Simulation summary

Task: estimate the HSE result for Sc2OsAu (P4/mmm).
Answer: density of electronic states g(E) within roughly 0.2 eV on either side of the Fermi level 0.345 states/eV per atom, average vF 7.348 10⁵ m/s, Voigt–Reuss–Hill shear modulus 57.42 GPa, E_VRH 150.6 GPa, elastic stiffness constant C11 239.9 GPa and elastic stiffness constant C12 86.71 GPa

Task: estimate the GGA-PBEsol result for W3N (P6322) (at 12 GPa).
Answer: density of electronic states g(E) within roughly 0.2 eV on either side of the Fermi level 0.515 states/eV per atom

Q: What does MS2 give for HfCo2NiSi5 (P3m1) (+1.6% uniaxial strain along [0001])?
A: The density of electronic states g(E) within roughly 0.2 eV on either side of the Fermi level is 0.366 states/eV per atom.

Task: estimate the WC result for Lu2Cr2C3 (C2/m) (+1.6% biaxial strain in the (100) plane) (remark: doubtful: the average over energy may be far from the value at the Fermi level itself, and can even change the other way).
Answer: density of electronic states g(E) within roughly 0.2 eV on either side of the Fermi level 0.625 states/eV per atom

Task: estimate the BEEF-vdW result for Ni5Ge (C2/m).
Answer: density of electronic states g(E) within roughly 0.2 eV on either side of the Fermi level 1.244 states/eV per atom, spin polarization ratio near the Fermi energy -32.39 % and maximum local spin moment 0.225 μ_B

Q: What does GGA-PBEsol give for ZnSnBi2 (I-42d)?
A: The density of electronic states g(E) within roughly 0.2 eV on either side of the Fermi level is 0.105 states/eV per atom.

Task: estimate the GGA-PBEsol result for CdZnSe2 (Amm2).
Answer: density of electronic states g(E) within roughly 0.2 eV on either side of the Fermi level 0.148 states/eV per atom

Q: What does rev-vdW-DF2 give for PtTa2Te6 (C2/m)?
A: The density of electronic states g(E) within roughly 0.2 eV on either side of the Fermi level is 0.432 states/eV per atom.